{"compound": "amorphous SiO₂ capped with amorphous HfO₂", "system": "O atom (bonded to 3 Hf at 2.00 to 2.20 Å; 3.5 Å from the defect's centre; 4.3 Å into the amorphous HfO2 from the interface) at interstitial H (charge -1; 3.0 Å into the amorphous HfO2 from the interface) in a stack", "method": "hybrid DFT (HSE06)", "remark": "one small model of the interface", "ground-state intrinsic atomic orbital (IAO) charge on the oxygen atom [e]": -0.73}
{"compound": "orthorhombic Hf₀.₅Zr₀.₅O₂(100) film on an amorphous SiO₂ substrate", "system": "O atom (bonded to 2 Hf at 2.11 to 2.23 Å and 2 Zr at 2.13 to 2.22 Å; 2.4 Å from the defect's centre; 5.0 Å into the orthorhombic Hf0.5Zr0.5O2 from the interface) at an O vacancy (charge -2; 5.7 Å into the orthorhombic Hf0.5Zr0.5O2 from the interface) in a stack", "method": "hybrid DFT (HSE06)", "remark": "one small model of the interface; the alloy is an ordered stand-in", "ground-state intrinsic atomic orbital (IAO) charge on the oxygen atom [e]": -0.77}